{"compound": "amorphous SiO₂ with 4.1 OH/nm²", "system": "band of the O-H stretch of hydrogen-bonded OH bonded to Si (the higher in wavenumber of 2 such; one mode per cell) at the reacting site before the step O-H* + Hf(NEtMe)4 → O-Hf(NEtMe)3* + HNEtMe, 1.5 nm² cell", "method": "r2SCAN+rVV10", "remark": "such values missed their lab check in r2SCAN+rVV10; one small patch, and a learned potential made the glass; rough for a hydrogen-bonded group", "Morse-estimated fundamental ν01 [1/cm]": 3388}
{"compound": "β-Si₃N₄(0001) with NH₂ and NH coverages of 6.0 and 6.0 nm⁻²", "system": "band of the symmetric N-H stretch of weakly hydrogen-bonded NH2 bonded to Si (7 modes per cell) at the reacting site before the step N-H* + MoF6 → N-MoF5* + HF, 1.5 nm² cell", "method": "r2SCAN+rVV10", "remark": "such values missed their lab check in r2SCAN+rVV10; rough for a hydrogen-bonded group", "Morse-estimated fundamental ν01 [1/cm]": 3340}